Computed values

With r2SCAN, we obtain for Al1 Lu1 O3 in No. 74 (remark: doubtful) a hole effective mass (harmonic mean over directions) of 1.144 m0.

With PBE, we obtain for C1 O6 Si2 in No. 5 a CBM effective mass of 0.53 m0.

Calculations on Al5 In2 P7 in No. 160 with GFN1-xTB (tight binding) (remark: without LO-TO splitting) yield a maximum zone-center phonon frequency (no LO-TO splitting) of 407 1/cm.

With PBE, we obtain for NaYZr2O6 in Amm2 a CBM effective mass of 0.49 m0.